DFT results

Formula, Symmetry, Method, Remark, Total energy minus that of the R3m configuration in which 40% of pairs are unlike [meV per atom]
Ge2SeTe, "Pm, no. 6", vdW-DF2, doubtful: it includes the strain energy of another functional's geometry, -5.607